| Compound | Symmetry | System | Method | Remark | Result | observed |
|---|---|---|---|---|---|---|
| AlSbO3S | P-1 | - | r2SCAN+rVV10 | - | formation enthalpy -2.00 eV atom⁻¹ | - |
| Zn3PtO5 | C2/m | - | DFT (r2SCAN) | - | formation enthalpy -1.23 eV atom⁻¹ | - |
| Si2Se3 | C2 | - | r2SCAN+rVV10 | - | formation enthalpy -0.42 eV atom⁻¹ | - |
| Ca2RuO3(OH)3 | R3 | (01-15) face | r2SCAN+rVV10 | may be polar | E_surf 0.87 J m⁻² | - |
| Ge2ON2 | Pnma | - | DFT (r2SCAN) | - | ρ 4.71 g/cm3; energy relative to the most stable decomposition products 518 meV atom⁻¹; cohesive energy (E_coh) 4.18 eV atom⁻¹ | - |
| Mn2O(PO4) | C2/c | - | r2SCAN+U | - | energy gain of the most stable altermagnetic configuration over the lowest non-altermagnetic one -0.2 meV per magnetic atom | - |
| MgAu2S2 | I4/mmm | - | r2SCAN+rVV10 | - | formation enthalpy -0.44 eV atom⁻¹ | - |
| Sr6Sn2NF | Fm-3m | (110) surface | r2SCAN+rVV10 | - | E_surf 0.87 J m⁻² | - |
| TiGeMoO6 | P-1 | - | hybrid DFT (HSE06) | - | net magnetic moment μ 0.00 μB/atom | - |
| HfMnB4 | P6/mmm | - | DFT (r2SCAN) | - | G 204 GPa; modulus of elasticity 471 GPa | - |
| FeRhAl2 | P4/mmm | - | DFT (r2SCAN) | - | spin-spiral energy gain over the lowest collinear state 0.0 meV per magnetic atom; twist rate of the spin spiral 0 ° per nm; deviation from collinearity of the nearest mutually rotated spins in the spin spiral 0.00 degrees; fraction of the spin-twist energy cost canceled by competing exchange interactions 0.00 % | - |
| Zr5O3 | P2_1 | - | DFT (r2SCAN) | - | formation enthalpy -2.18 eV atom⁻¹ | - |
| Zn2HfGeO6 | Pna2_1 | - | DFT (r2SCAN) | - | net magnetic moment μ 0.00 μB/atom | - |
| LaMgTiN3 | I4mm | - | DFT (r2SCAN) | - | theoretical minimum vertical gap between the valence and conduction bands 1.31 eV | - |
| ZnGa(CN2)N | P222_1 | - | r2SCAN+rVV10 | - | theoretical minimum vertical gap between the valence and conduction bands 3.41 eV | - |
| Pt2WO5 | C2/m | - | DFT (r2SCAN) | - | average volume per atom 13.0 Å^3/atom | - |
| RhOCl | P6_3mc | - | DFT (r2SCAN) | - | G 19 GPa; modulus of elasticity 50 GPa | - |
| Ni2In-type strontium difluoride | - | (10-11) face | DFT (r2SCAN) | perhaps lowered by a distortion | E_surf 0.41 J m⁻² | SrF2 (fluorite, Fm-3m): surface energy = 0.42 J/m² (controlled cleavage) |
| Zn2Sc2O5 | Pca21 | - | DFT (r2SCAN) | - | formation enthalpy -2.82 eV atom⁻¹ | - |
| Cu2SiO4 | I-42d | - | r2SCAN+U | - | ρ 4.65 g/cm3; energy relative to the most stable decomposition products 143 meV atom⁻¹ | - |
| CsInO2 | R-3m | - | AFQMC on cohesion (with the RPA's size correction) | - | auxiliary-field QMC cohesive energy E_coh 3.88 eV atom⁻¹; ratio of the correlation contribution to the total cohesive energy 52 % | - |
| osmium(V) chloride | P-1 | - | r2SCAN+rVV10 | - | net magnetic moment μ 0.00 μB/atom | - |
| Ba2PdMoTe4 | P1 | - | DFT (r2SCAN) | - | formation enthalpy -1.17 eV atom⁻¹ | - |
| ZrTa2O7 | Pnna | - | r2SCAN+rVV10 | - | theoretical electronic band gap 3.43 eV | - |